We ran DFT-r2SCAN on rock salt LaTe (No. 225) and found that its phonon-limited resistivity at 300 K along the best direction in r2SCAN is 29.53 μΩ cm, its ratio of the highest to the lowest resistivity by direction in r2SCAN is 1, its phonon-limited resistivity at 77 K by Ziman's formula in r2SCAN is 6.49 μΩ cm, its rise of the phonon-limited resistivity with temperature at 300 K in r2SCAN is 0.34 % per K, its Drude lifetime of the electrons at 300 K in r2SCAN is 6.8 fs and its plasma energy in r2SCAN is 4.94 eV.

When Be₃Cu₂Zr (No. 191) is calculated with DFT-r2SCAN, the phonon-limited resistivity at 300 K along the best direction in r2SCAN is 9.80 μΩ cm, the ratio of the highest to the lowest resistivity by direction in r2SCAN is 2.45, the phonon-limited resistivity at 77 K by Ziman's formula in r2SCAN is 1.82 μΩ cm, the rise of the phonon-limited resistivity with temperature at 300 K is 0.413 % per K, the Drude lifetime of the electrons at 300 K in r2SCAN is 12.8 fs and the plasma energy in r2SCAN is 4.86 eV.